The (001) surface of Ti3VO8 (space group Immm) (9.7 Å film) was studied in PBEsol, where its surface formation energy equals 0.55 J/m^2.
The (100) facet of RuTi$_{2}$ (space group I4/mmm, No. 139) (4.6 Å thick film) was studied in HSE06 (remark: doubtful: it includes the strain energy of another functional's geometry), where its surface formation energy equals 2.88 J/m^2.
The (001) facet of CrSbS$_{3}$ (chromium antimony trisulfide) (space group Pnma, No. 62) (12.5 Å thick film) was studied in PBEsol, where its surface formation energy equals 0.20 J/m^2.
Within HSE06, the (11-20) facet of C$_{4}$MoSi$_{2}$Ta (space group P3m1, No. 156) (6.3 Å thick film) (remark: doubtful: it includes the strain energy of another functional's geometry) is found to have a surface formation energy of 2.08 J/m^2.
Within r²SCAN, the (010) facet of Al$_{5}$As$_{2}$P$_{3}$ (space group Cm, No. 8) (7.8 Å thick film) is found to have a surface formation energy of 0.94 J/m^2.
The (11-20) facet of GaPdRu$_{2}$Sc$_{4}$ (space group R-3m, No. 166) (11.4 Å thick film) was studied in PBEsol, where its surface formation energy equals 1.64 J/m^2.
The (111) facet of WO$_{2}$ (tungsten dioxide) (space group Fm-3m, No. 225) (14.1 Å thick film) was studied in PET-OMAD-S (machine-learned potential), where its surface formation energy equals 1.39 J/m^2.
Within MACE-MPA-0 (machine-learned potential), the (11-20) facet of Co$_{4}$IrNi$_{2}$ (space group R3m, No. 160) (5.1 Å thick film) is found to have a surface formation energy of 2.39 J/m^2.
The (110) facet of Pt$_{5}$WZn$_{4}$ (space group P4/mmm, No. 123) (5.9 Å thick film) was studied in r²SCAN+rVV10, where its surface formation energy equals 2.36 J/m^2.
Within HSE06, the (100) facet of ScSnSr (space group P4/nmm, No. 129) (11.9 Å thick film) (remark: doubtful: it includes the strain energy of another functional's geometry) is found to have a surface formation energy of 0.88 J/m^2.
Within PBEsol, the (110) facet of Al$_{3}$Ni$_{2}$Pd (space group P4/mmm, No. 123) (10.3 Å thick film) is found to have a surface formation energy of 1.66 J/m^2.
Within r²SCAN+rVV10, the (100) surface of Y2Au2Bi (space group P4/mbm) (11.8 Å film) is found to have a surface formation energy of 1.30 J/m^2.